compound, space group, system, method, volume [Å³ per atom]
trigonal Sr₂LaFe₃O₉, P-3m1, (0001)-plane biaxial strain: +0.5%, SevenNet-l3i5 (machine-learned potential), 12.1